Relaxed structures from a DFT study of a Si vacancy near the interface of ZrO2/SiO2 on Si(001)

They can include metastable forms and reference structures, such as a clean host or a free molecule. Learned potentials proposed many of the starting structures, and made any amorphous part.

A periodic cell (H4O130Si121Zr33, charge +3, net moment 1 μB), relaxed in r2SCAN:
288
Lattice="10.8885 0 0 0 10.8885 0 1.0815 -0.3679 38.1182" pbc="T T T"
O 2.87 2.741 0.241
Si 4.054 3.856 0.273
O 8.347 8.112 0.307
Si 9.485 9.266 0.266
Si 1.606 1.732 0.412
Si 2.031 7.029 0.355
Si 4.135 9.385 0.414
Si 7.543 1.798 0.543
Si 7.227 6.956 0.501
Si 9.22 3.582 0.594
Si 2.856 0.046 1.642
Si 0.276 8.134 1.59
Si 5.705 2.772 1.687
Si 8.498 0.024 1.753
Si 8.345 5.364 1.833
Si 3.048 5.457 1.764
Si 5.656 8.192 1.775
Si 0.112 2.759 1.888
Si 4.297 1.372 2.991
Si 9.816 6.779 3.016
Si 1.558 9.526 3.021
Si 1.583 4.144 3.085
Si 4.363 6.803 3.149
Si 7.058 9.564 3.065
Si 9.798 1.292 3.223
Si 6.951 4.093 3.184
Si 5.654 0.023 4.429
Si 2.951 2.727 4.421
Si 8.429 8.149 4.41
Si 2.935 8.186 4.439
Si 8.366 2.699 4.497
Si 0.24 5.475 4.493
Si 0.274 10.824 4.53
Si 5.662 5.454 4.571
Si 7.002 1.349 5.829
Si 1.619 1.361 5.817
Si 4.273 4.071 5.838
Si 9.748 4.085 5.814
Si 1.606 6.827 5.83
Si 7.075 6.821 5.832
Si 4.31 9.537 5.802
Si 9.761 9.476 5.825
Si 2.964 0.01 7.206
Si 8.383 -0.037 7.164
Si 0.228 2.716 7.176
Si 5.65 2.721 7.196
Si 8.402 5.437 7.22
Si 2.954 5.458 7.211
Si 0.227 8.14 7.217
Si 5.686 8.174 7.187
Si 9.73 1.337 8.504
Si 1.569 4.104 8.53
Si 1.59 9.515 8.543
Si 4.323 1.368 8.568
Si 7.006 4.074 8.557
Si 4.362 6.79 8.572
Si 9.76 6.79 8.583
Si 7.048 9.513 8.558
Si 5.701 -0.002 9.911
Si 11.075 -0.027 9.881
Si 8.345 2.663 9.884
Si 2.958 2.777 9.881
Si 11.098 5.414 9.94
Si 2.977 8.165 9.902
Si 5.722 5.443 10.002
Si 8.39 8.144 9.95
Si 1.585 1.362 11.126
Si 9.688 4.009 11.215
Si 1.596 6.808 11.246
Si 4.379 9.506 11.25
Si 7.004 1.344 11.33
Si 4.286 4.11 11.324
Si 9.711 9.523 11.311
Si 7.14 6.771 11.408
Si 2.986 0.069 12.451
Si 11.084 2.639 12.487
Si 11.188 8.224 12.571
Si 8.356 -0.023 12.733
Si 5.615 2.709 12.68
Si 2.925 5.514 12.679
Si 5.692 8.134 12.698
Si 8.496 5.318 12.772
Si 1.334 4.208 13.803
Si 1.666 9.632 13.803
Si 9.773 1.336 13.977
Si 4.17 1.396 13.975
Si 6.929 4.048 14.05
Si 4.231 6.925 14.109
Si 6.906 9.587 14.149
Si 10.219 5.319 14.53
Si 2.484 2.647 15.144
Si 0.535 0.212 15.232
Si 8.596 2.903 15.242
Si 5.823 5.731 15.347
H 10.389 6.608 15.26
Si 3.255 8.787 15.3
Si 5.01 10.497 15.329
O 9.596 4.185 15.564
O 1.492 1.461 15.663
O 7.128 6.726 15.692
Si 7.901 8.102 15.805
O 3.063 3.388 16.447
O 8.175 2.126 16.596
O 11.186 10.25 16.599
H 5.378 0.009 16.715
O 2.457 8.646 16.736
O 5.141 5.504 16.789
O 8.852 8.167 17.067
Si 1.277 9.396 17.608
O 6.497 3.61 17.838
O 10.06 5.968 17.947
Si 2.597 3.439 18.015
Si 7.862 2.757 18.077
O 1.081 4.055 18.061
Si 5.343 4.691 18.187
Si 9.796 7.516 18.311
O 11.198 8.301 18.283
O 9.242 3.534 18.46
O 2.668 1.95 18.598
O 3.851 4.255 18.666
Si 10.515 4.554 18.657
O 1.996 10.318 18.698
O 7.416 1.607 19.08
O 5.993 5.603 19.338
Si 2.09 0.804 19.579
O 8.983 7.732 19.691
O 0.587 1.289 19.945
O 6.662 10.128 20.018
O 10.728 4.82 20.216
Si 7.543 0.586 20.329
O 9.144 0.294 20.432
O 2.985 0.596 20.889
Si 6.422 5.236 20.872
Si 10.394 1.051 21.108
O 7.87 4.578 21.095
Si 9.214 8.039 21.294
Zr 5.986 8.864 21.395
O 5.331 4.186 21.481
O 10.431 8.98 21.542
O 6.408 6.707 21.561
O 7.118 1.216 21.738
O 3.289 5.767 21.727
O 10.041 2.447 21.912
Zr 9.758 4.499 21.881
O 4.142 8.246 21.922
O 9.355 6.639 22.142
O 7.89 8.652 22.098
O 2.911 3.149 22.197
O 1.554 7.671 22.228
Si 3.939 4.38 22.255
O 11.019 0.292 22.398
Si 3.032 7.187 22.447
O 5.328 10.355 22.655
Zr 3.216 1.039 22.832
O 11.339 4.834 23.192
Zr 0.699 9.23 23.177
Zr 7.607 6.674 23.419
O 2.582 9.97 23.35
Zr 6.614 0.873 23.646
O 4.931 1.993 23.7
O 1.638 1.813 23.794
O 3.891 4.607 23.908
O 6.496 5.043 23.915
Zr 10.454 1.545 24.048
O 8.891 4.888 23.99
O 8.44 2.019 24.088
O 3.36 7.216 24.116
O 5.899 7.655 24.109
Zr 1.889 3.835 24.219
Zr 4.434 9.224 24.238
Zr 10.454 6.031 24.826
O 11.487 7.843 24.76
O 10.668 10.615 24.835
O 8.759 7.479 24.874
O 6.264 10.154 24.973
Zr 7.55 3.642 25.137
Zr 5.05 5.956 25.082
O 3.744 0.321 25.17
O 11.017 3.108 25.323
O 1.41 5.476 25.556
O 6.623 1.687 25.662
Zr 4.571 2.225 25.855
O 2.738 3.036 25.98
O 5.621 4.033 26.04
Zr 2.154 7.317 26.128
O 3.744 8.756 26.143
O 6.73 6.28 26.431
O 3.781 6.029 26.635
O 8.619 9.778 26.625
O 9.807 6.002 26.707
Zr 6.818 -0.23 26.874
Zr 8.32 7.603 26.888
Zr 10.536 10.425 26.907
O 1.499 0.801 27.001
O 8.027 3.753 27.047
O 1.307 9.133 27.002
Zr 3.055 10.471 27.029
O 9.952 1.48 27.133
Zr 0.957 2.751 27.229
O 4.746 0.872 27.475
O 6.514 8.817 27.699
Zr 6.523 4.912 28.014
O 10.002 7.962 28.137
O 1.88 6.848 28.188
O 7.307 1.12 28.332
O 10.423 3.934 28.337
O 2.281 3.749 28.45
Zr 8.925 2.486 28.55
O 4.931 3.636 28.564
Zr 3.371 5.468 28.629
O 8.047 6.19 28.682
Zr 9.986 5.883 28.884
O 5.227 6.378 28.997
O 2.835 9.652 29.004
O 10.639 10.349 29.027
Zr 0.866 8.53 29.125
Zr 5.632 1.861 29.355
O 0.885 1.884 29.538
Zr 5.812 8.315 29.548
O 7.319 3.459 29.567
O 5.429 10.477 29.827
O 3.74 1.492 30.046
O 11.061 6.984 30.294
Zr 2.355 2.953 30.361
O 9.249 1.853 30.473
O 2.88 5.113 30.532
O 7.424 8.202 30.569
Zr 3.611 10.341 30.679
Zr 10.902 0.489 30.766
O 9.569 4.646 30.934
O 4.459 8.465 31.098
O 1 9.386 31.051
O 5.874 2.477 31.432
Zr 7.941 3.238 31.574
O 1.971 0.891 31.803
O 1.077 3.685 31.873
Si 7.724 8.419 32.139
O 3.545 3.393 32.241
Si 10.602 4.511 32.156
O 7.098 4.941 32.277
Zr 11.183 7.901 32.308
O 9.187 7.88 32.444
O 9.893 0.058 32.484
O 2.436 7.225 32.46
O 7.449 9.966 32.513
Zr 2.544 5.189 32.632
Si 4.856 2.598 32.693
O 11.243 5.837 32.809
O 7.842 1.721 32.873
O 3.218 9.851 32.909
O 6.532 7.594 32.972
Si 8.42 0.241 33.115
O 4.277 1.139 33.131
Si 2.766 0.492 33.177
O 4.756 5.94 33.183
Zr 4.103 7.978 33.158
O 9.799 3.607 33.29
Si 6.401 5.945 33.292
O 5.463 3.318 34.041
O 11.244 8.714 34.154
O 1.944 0.79 34.512
O 2.419 5.191 34.625
O 7.214 5.832 34.718
O 8.284 0.051 34.752
Si 10.01 3.443 34.925
O 3.432 7.612 35.051
O 11.529 2.892 35.316
O 8.831 2.507 35.499
Si 5.135 2.792 35.545
O 9.666 4.906 35.526
O 9.283 7.466 35.491
Si 1.976 1.963 35.623
O 3.511 2.541 35.58
Si 2.451 6.447 35.624
Si 10.786 8.126 35.558
Si 7.838 1.242 35.732
O 6.226 1.579 35.746
Si 8.513 6.051 35.659
O 11.849 6.989 36.006
O 5.457 3.799 36.818
O 10.816 9.224 36.818
O 1.881 1.267 37.11
O 2.894 5.855 37.104
O 7.888 5.988 37.182
O 8.164 0.764 37.255
H 5.859 9.587 37.324
H 10.834 3.677 37.419
O 4.131 7.874 38.11

A periodic cell (H4O130Si121Zr33, charge +1, net moment 1 μB), relaxed in r2SCAN:
288
Lattice="10.8885 0 0 0 10.8885 0 1.0815 -0.3679 38.1182" pbc="T T T"
O 2.89 2.742 0.189
Si 4.069 3.869 0.3
O 8.354 8.128 0.251
Si 9.495 9.286 0.291
Si 1.623 1.747 0.436
Si 2.037 7.059 0.394
Si 4.139 9.401 0.448
Si 7.238 6.982 0.526
Si 7.549 1.817 0.583
Si 9.223 3.6 0.633
Si 2.86 0.067 1.647
Si 0.28 8.162 1.572
Si 8.517 0.04 1.742
Si 5.712 2.797 1.679
Si 3.066 5.477 1.744
Si 8.352 5.4 1.84
Si 5.669 8.21 1.778
Si 0.138 2.78 1.885
Si 4.31 1.393 3.008
Si 9.835 6.815 3.041
Si 1.565 9.543 3.031
Si 1.601 4.175 3.1
Si 7.07 9.593 3.079
Si 9.814 1.313 3.224
Si 6.961 4.116 3.191
Si 4.376 6.818 3.158
Si 5.667 0.046 4.428
Si 2.968 2.758 4.413
Si 2.951 8.205 4.425
Si 8.439 8.185 4.408
Si 0.285 -0.038 4.524
Si 8.382 2.721 4.481
Si 0.274 5.51 4.492
Si 5.678 5.482 4.569
Si 1.639 1.385 5.812
Si 7.014 1.382 5.836
Si 4.294 4.094 5.847
Si 9.765 4.118 5.804
Si 7.089 6.851 5.84
Si 9.77 9.516 5.837
Si 4.322 9.554 5.804
Si 1.641 6.859 5.852
Si 2.982 0.037 7.194
Si 8.386 0.005 7.173
Si 0.243 2.751 7.156
Si 5.67 2.754 7.203
Si 3.006 5.494 7.23
Si 8.423 5.465 7.206
Si 0.245 8.177 7.202
Si 5.697 8.198 7.19
Si 9.76 1.384 8.506
Si 1.607 4.111 8.513
Si 1.613 9.542 8.533
Si 4.338 1.391 8.567
Si 7.039 4.111 8.568
Si 4.427 6.809 8.632
Si 9.769 6.831 8.568
Si 7.044 9.546 8.565
Si 5.699 0.026 9.923
Si 11.097 0.016 9.855
Si 8.354 2.711 9.915
Si 2.985 2.808 9.889
Si 11.133 5.467 9.906
Si 2.985 8.181 9.899
Si 8.412 8.194 9.945
Si 5.843 5.472 10.089
Si 1.596 1.387 11.114
Si 9.809 4.022 11.165
Si 1.588 6.846 11.246
Si 4.369 9.519 11.246
Si 7.02 1.362 11.342
Si 4.331 4.137 11.329
Si 9.734 9.593 11.27
Si 7.303 6.842 11.548
Si 2.907 0.01 12.477
Si 11.076 2.642 12.531
Si 2.935 5.53 12.646
Si 10.994 8.116 12.573
Si 8.319 -0.048 12.729
Si 5.602 2.692 12.687
Si 5.704 8.182 12.723
Si 9.223 6.678 13.388
Si 1.469 4.11 13.791
Si 1.556 9.543 13.803
Si 4.191 1.299 13.957
Si 9.744 1.313 13.976
Si 4.212 6.931 14.082
Si 6.786 3.99 14.191
Si 6.959 9.523 14.219
Si 10.559 5.246 14.759
Si 2.566 2.542 15.125
Si 0.506 0.176 15.228
Si 8.617 2.927 15.213
Si 3.223 8.773 15.259
Si 5.032 10.424 15.303
Si 5.729 5.746 15.394
Si 8.156 7.756 15.383
O 1.511 1.401 15.622
O 9.667 4.141 15.598
H 11.058 6.305 15.677
O 6.963 6.738 15.796
O 3.088 3.281 16.462
O 8.168 2.147 16.571
O 11.182 10.262 16.635
H 5.282 -0.034 16.708
O 2.467 8.647 16.727
O 4.995 5.457 16.812
O 8.988 7.959 16.786
Si 1.262 9.347 17.592
O 6.5 3.633 17.839
Si 2.594 3.333 18.011
O 10.061 5.868 17.966
Si 7.843 2.743 18.053
O 1.077 3.952 18.062
Si 9.778 7.449 18.146
Si 5.287 4.653 18.184
O 11.198 8.211 18.218
O 9.238 3.456 18.508
O 2.645 1.841 18.594
O 3.832 4.137 18.708
Si 10.521 4.47 18.66
O 1.946 10.215 18.762
O 7.362 1.591 19.048
O 5.913 5.573 19.35
Si 2.051 0.723 19.588
O 8.969 7.728 19.554
O 11.448 1.242 19.963
O 6.6 10.134 20.008
O 10.755 4.733 20.223
Si 7.492 0.587 20.302
O 9.09 0.284 20.421
O 2.942 0.553 20.915
Si 6.382 5.204 20.861
Si 10.346 1.022 21.104
O 7.837 4.555 21.085
Si 9.201 8.006 21.162
Zr 5.961 8.843 21.357
O 5.314 4.147 21.505
O 10.422 8.933 21.475
O 6.362 6.677 21.554
O 7.077 1.22 21.718
O 3.283 5.746 21.729
O 10.01 2.417 21.918
Zr 9.735 4.476 21.851
O 4.115 8.238 21.933
O 9.321 6.613 22.045
O 7.878 8.619 21.997
O 2.881 3.133 22.212
O 1.532 7.634 22.224
Si 3.921 4.356 22.265
O 10.938 0.247 22.403
Si 3.014 7.165 22.443
O 5.319 10.332 22.64
Zr 3.18 1.016 22.839
Zr 11.544 9.195 23.142
O 11.314 4.82 23.186
O 2.536 9.943 23.35
Zr 7.602 6.663 23.365
Zr 6.587 0.868 23.625
O 4.907 1.983 23.688
O 1.592 1.792 23.779
O 3.87 4.59 23.917
O 6.484 5.043 23.908
Zr 10.42 1.524 24.045
O 8.873 4.888 23.968
O 8.41 2.014 24.078
O 3.345 7.197 24.112
O 5.893 7.648 24.089
Zr 1.858 3.817 24.21
Zr 4.417 9.204 24.209
O 11.464 7.826 24.746
Zr 10.435 6.015 24.818
O 8.738 7.469 24.842
O 10.638 10.597 24.838
O 6.238 10.153 24.964
O 3.716 0.317 25.144
Zr 7.53 3.64 25.125
Zr 5.042 5.955 25.073
O 10.991 3.096 25.322
O 1.392 5.464 25.55
O 6.601 1.685 25.65
Zr 4.553 2.222 25.838
O 2.713 3.016 25.971
O 5.604 4.03 26.032
Zr 2.138 7.308 26.116
O 3.728 8.75 26.123
O 6.711 6.283 26.429
O 3.767 6.026 26.625
O 8.594 9.773 26.612
O 9.783 6.001 26.696
Zr 6.793 -0.227 26.863
Zr 8.304 7.601 26.867
Zr 10.515 10.411 26.906
O 1.477 0.79 26.992
O 8.011 3.756 27.034
O 1.294 9.126 26.99
Zr 3.037 10.464 27.009
O 9.932 1.469 27.135
Zr 0.942 2.742 27.232
O 4.725 0.868 27.456
O 6.489 8.824 27.692
Zr 6.51 4.915 28.013
O 9.99 7.971 28.114
O 1.867 6.847 28.177
O 7.285 1.126 28.321
O 10.407 3.937 28.326
O 2.269 3.752 28.44
Zr 8.908 2.488 28.545
O 4.921 3.642 28.563
Zr 3.36 5.47 28.627
O 8.035 6.198 28.674
Zr 9.974 5.889 28.881
O 5.217 6.384 28.991
O 2.828 9.656 28.989
O 10.628 10.348 29.027
Zr 0.857 8.532 29.122
Zr 5.619 1.864 29.363
O 0.88 1.889 29.528
Zr 5.794 8.326 29.548
O 7.312 3.47 29.561
O 5.415 10.495 29.826
O 3.725 1.501 30.036
O 11.049 6.992 30.278
Zr 2.345 2.966 30.364
O 9.246 1.862 30.459
O 2.87 5.118 30.523
O 7.409 8.221 30.563
Zr 3.589 10.349 30.679
Zr 10.896 0.496 30.765
O 9.569 4.658 30.925
O 1.005 9.394 31.044
O 4.443 8.48 31.086
O 5.863 2.496 31.427
Zr 7.936 3.254 31.578
O 1.961 0.903 31.798
O 1.07 3.695 31.87
Si 7.721 8.429 32.135
O 3.541 3.405 32.236
Si 10.595 4.524 32.154
O 7.093 4.955 32.273
Zr 11.187 7.919 32.328
O 9.188 7.89 32.415
O 9.887 0.07 32.477
O 2.436 7.233 32.453
O 7.452 9.974 32.515
Si 4.852 2.611 32.701
Zr 2.542 5.199 32.652
O 7.838 1.726 32.844
O 11.242 5.851 32.798
O 3.204 9.863 32.897
O 6.531 7.605 32.965
Si 8.417 0.253 33.124
O 4.272 1.142 33.104
Si 2.758 0.506 33.179
O 4.756 5.954 33.181
Zr 4.096 7.989 33.175
O 9.79 3.625 33.283
Si 6.403 5.955 33.303
O 5.461 3.325 34.042
O 11.223 8.735 34.151
O 1.941 0.804 34.511
O 2.425 5.221 34.626
O 7.216 5.847 34.719
O 8.281 0.077 34.753
Si 10.009 3.461 34.931
O 3.422 7.632 35.037
O 11.529 2.902 35.296
O 8.815 2.529 35.467
O 3.509 2.559 35.547
O 9.666 4.93 35.51
O 9.274 7.486 35.467
Si 1.978 1.972 35.641
Si 5.137 2.81 35.566
Si 2.446 6.469 35.65
Si 10.771 8.155 35.576
O 6.224 1.587 35.733
Si 8.51 6.072 35.682
Si 7.838 1.261 35.756
O 11.834 7.001 35.971
O 5.464 3.816 36.82
O 10.823 9.244 36.82
O 1.893 1.28 37.114
O 2.89 5.896 37.115
O 7.893 6.006 37.193
O 8.186 0.801 37.264
H 10.802 3.67 37.434
H 5.872 9.61 37.361
O 4.14 7.896 38.095

A periodic cell (H4O130Si121Zr33, charge -1, net moment 1 μB), relaxed in r2SCAN:
288
Lattice="10.8885 0 0 0 10.8885 0 1.0815 -0.3679 38.1182" pbc="T T T"
O 2.863 2.716 0.147
O 8.326 8.1 0.208
Si 4.042 3.841 0.308
Si 9.466 9.26 0.3
Si 1.602 1.721 0.438
Si 2.009 7.035 0.408
Si 7.207 6.961 0.523
Si 4.11 9.37 0.45
Si 7.517 1.786 0.594
Si 9.19 3.563 0.632
Si 2.832 0.037 1.641
Si 0.248 8.135 1.574
Si 8.484 0.007 1.748
Si 5.68 2.766 1.678
Si 3.035 5.446 1.747
Si 8.316 5.371 1.821
Si 5.64 8.179 1.777
Si 0.111 2.748 1.88
Si 4.278 1.363 3.007
Si 9.791 6.78 3.029
Si 1.537 9.517 3.032
Si 1.567 4.141 3.104
Si 7.039 9.557 3.085
Si 9.79 1.281 3.227
Si 6.936 4.087 3.186
Si 4.349 6.784 3.163
Si 5.633 0.011 4.422
Si 2.935 2.721 4.411
Si 8.411 8.149 4.407
Si 2.918 8.171 4.423
Si 8.352 2.689 4.479
Si 0.22 5.476 4.476
Si 0.26 10.82 4.528
Si 5.656 5.445 4.567
Si 6.985 1.342 5.828
Si 1.611 1.355 5.826
Si 4.265 4.058 5.838
Si 9.734 4.081 5.814
Si 1.576 6.827 5.826
Si 7.065 6.815 5.843
Si 4.289 9.524 5.804
Si 9.741 9.481 5.837
Si 2.952 -0.003 7.202
Si 8.363 -0.03 7.165
Si 0.217 2.716 7.165
Si 5.637 2.704 7.191
Si 8.396 5.434 7.217
Si 2.929 5.451 7.173
Si 0.209 8.142 7.21
Si 5.669 8.17 7.176
Si 9.717 1.353 8.512
Si 1.575 4.098 8.523
Si 4.311 6.789 8.541
Si 4.31 1.349 8.582
Si 6.996 4.061 8.552
Si 9.751 6.797 8.595
Si 1.572 9.513 8.552
Si 7.034 9.506 8.561
Si 5.691 -0.017 9.922
Si 11.051 -0.025 9.873
Si 8.363 2.698 9.902
Si 2.934 2.751 9.891
Si 5.657 5.429 9.929
Si 11.124 5.427 9.918
Si 2.963 8.16 9.904
Si 8.355 8.132 9.964
Si 1.539 1.361 11.161
Si 9.7 4.104 11.225
Si 7.03 1.332 11.325
Si 4.296 4.085 11.32
Si 7.046 6.703 11.342
Si 1.603 6.808 11.269
Si 4.368 9.484 11.276
Si 9.691 9.554 11.311
Si 2.964 0.054 12.463
Si 10.999 2.644 12.506
Si 5.64 2.669 12.647
Si 11.113 8.194 12.582
Si 8.312 5.257 12.726
Si 2.956 5.482 12.685
Si 5.699 8.085 12.698
Si 8.324 -0.022 12.782
Si 1.456 4.045 13.784
Si 9.704 6.837 13.843
Si 1.615 9.618 13.802
Si 4.265 1.305 13.994
Si 9.556 1.54 14.06
Si 4.393 6.721 14.143
Si 6.979 9.444 14.201
Si 2.59 2.53 15.109
Si 8.224 3.536 15.12
Si 10.833 5.261 15.081
Si 0.442 0.272 15.215
Si 3.269 8.68 15.246
Si 5.062 10.354 15.276
Si 6.195 5.366 15.404
Si 8.26 7.804 15.456
O 1.528 1.411 15.669
O 9.586 4.332 15.683
O 7.178 6.631 15.776
H 0.73 5.854 16.189
O 3.05 3.341 16.45
O 7.798 2.612 16.459
O 11.159 10.27 16.599
H 5.327 -0.124 16.688
O 2.449 8.624 16.711
O 5.328 5.207 16.806
O 8.909 8.11 16.959
Si 1.258 9.372 17.539
Si 2.549 3.425 17.979
Si 7.785 2.763 18.059
O 1.013 3.991 18.068
O 9.994 5.946 18.065
Si 9.762 7.54 18.218
Si 5.28 4.636 18.291
O 11.2 8.281 18.276
O 6.373 3.455 18.48
O 9.191 3.48 18.514
O 2.646 1.952 18.623
O 3.733 4.298 18.696
Si 10.458 4.507 18.651
O 1.973 10.282 18.68
O 7.651 1.355 18.838
O 5.836 5.698 19.399
Si 2.043 0.771 19.52
O 8.981 7.792 19.661
O 11.421 1.247 19.913
O 6.66 10.089 19.989
Si 7.552 0.554 20.228
O 10.718 4.726 20.234
O 9.111 0.222 20.591
O 2.917 0.578 20.87
Si 6.363 5.226 20.862
Si 10.397 1.021 21.116
O 7.824 4.591 21.113
Si 9.192 8.027 21.254
Zr 5.978 8.811 21.31
O 5.302 4.156 21.507
O 7.016 1.282 21.576
O 6.355 6.674 21.617
O 10.383 8.97 21.625
Zr 9.722 4.479 21.849
O 3.271 5.758 21.75
O 10.043 2.414 21.938
O 4.138 8.238 21.991
O 9.329 6.622 22.116
O 7.849 8.614 22.072
O 2.847 3.155 22.197
O 1.543 7.662 22.246
Si 3.906 4.358 22.258
O 11.104 0.298 22.393
Si 3.017 7.173 22.47
O 5.369 10.307 22.589
Zr 3.137 1.028 22.779
O 11.303 4.828 23.201
Zr 0.688 9.226 23.19
Zr 7.588 6.647 23.398
O 2.585 9.96 23.355
Zr 6.59 0.896 23.505
O 4.883 1.957 23.623
O 1.624 1.819 23.831
O 3.874 4.568 23.92
O 6.474 5.015 23.931
Zr 10.442 1.547 24.029
O 8.417 2.007 24.035
O 8.865 4.888 24.007
O 3.344 7.185 24.136
Zr 1.856 3.839 24.221
O 5.893 7.625 24.161
Zr 4.455 9.21 24.194
Zr 10.433 6.032 24.817
O 11.471 7.843 24.776
O 10.643 10.613 24.825
O 8.739 7.476 24.865
O 6.263 10.182 24.904
Zr 7.531 3.627 25.132
Zr 5.035 5.938 25.093
O 3.735 0.317 25.167
O 10.985 3.099 25.33
O 6.59 1.698 25.583
O 1.387 5.476 25.559
Zr 4.542 2.212 25.782
O 2.718 3.035 25.989
O 5.601 4.019 26.066
Zr 2.149 7.318 26.127
O 3.735 8.761 26.119
O 6.713 6.281 26.447
O 3.765 6.026 26.642
O 8.605 9.779 26.603
O 9.787 6.008 26.703
Zr 6.811 -0.204 26.804
Zr 8.305 7.603 26.873
Zr 10.528 10.414 26.901
O 1.485 0.792 26.99
O 8.011 3.753 27.041
O 1.306 9.136 26.999
Zr 3.056 10.473 27.013
O 9.936 1.466 27.133
Zr 0.95 2.744 27.235
O 4.732 0.909 27.447
O 6.475 8.866 27.67
Zr 6.513 4.918 28.026
O 9.993 7.979 28.117
O 1.877 6.86 28.187
O 7.28 1.14 28.286
O 10.407 3.936 28.324
O 2.259 3.767 28.448
Zr 8.911 2.486 28.542
O 4.911 3.69 28.619
Zr 3.373 5.475 28.645
O 8.041 6.198 28.685
Zr 9.979 5.888 28.878
O 5.221 6.414 28.992
O 2.838 9.664 29
O 10.631 10.353 29.021
Zr 0.859 8.534 29.126
Zr 5.614 1.87 29.348
O 0.876 1.892 29.522
Zr 5.784 8.359 29.531
O 7.313 3.461 29.558
O 5.42 10.525 29.834
O 3.715 1.511 30.019
O 11.051 6.988 30.273
Zr 2.34 2.973 30.362
O 9.241 1.853 30.454
O 2.858 5.126 30.531
O 7.4 8.236 30.54
Zr 3.593 10.366 30.687
Zr 10.892 0.496 30.762
O 9.566 4.652 30.92
O 0.987 9.393 31.046
O 4.448 8.499 31.083
O 5.856 2.493 31.42
Zr 7.93 3.249 31.578
O 1.955 0.899 31.787
O 1.061 3.688 31.872
Si 7.711 8.425 32.116
O 3.535 3.402 32.228
Si 10.586 4.517 32.155
O 7.076 4.952 32.251
Zr 11.178 7.916 32.336
O 2.427 7.231 32.447
O 9.177 7.88 32.387
O 9.879 0.068 32.469
O 7.447 9.968 32.504
Si 4.845 2.605 32.696
Zr 2.534 5.194 32.66
O 7.827 1.715 32.829
O 11.233 5.846 32.795
O 6.522 7.598 32.942
O 3.185 9.857 32.895
Si 8.408 0.246 33.121
O 4.261 1.13 33.074
Si 2.743 0.502 33.176
O 4.745 5.951 33.167
Zr 4.083 7.985 33.177
O 9.772 3.618 33.274
Si 6.392 5.95 33.288
O 5.449 3.314 34.037
O 11.195 8.738 34.146
O 1.919 0.799 34.497
O 2.423 5.216 34.622
O 8.267 0.068 34.742
O 7.204 5.838 34.697
Si 9.99 3.45 34.932
O 3.41 7.621 35.027
O 11.515 2.895 35.274
O 8.794 2.514 35.449
O 9.255 7.474 35.438
O 3.491 2.546 35.516
O 9.646 4.921 35.496
Si 1.96 1.962 35.641
Si 5.12 2.797 35.569
Si 10.747 8.15 35.578
O 6.206 1.568 35.709
Si 8.489 6.064 35.68
Si 2.432 6.46 35.658
Si 7.82 1.245 35.759
O 11.815 6.989 35.935
O 5.446 3.798 36.816
O 10.802 9.228 36.817
O 1.874 1.26 37.098
O 2.861 5.881 37.112
O 7.859 5.997 37.173
O 8.167 0.78 37.254
H 10.753 3.608 37.416
H 5.841 9.571 37.355
O 4.112 7.865 38.079
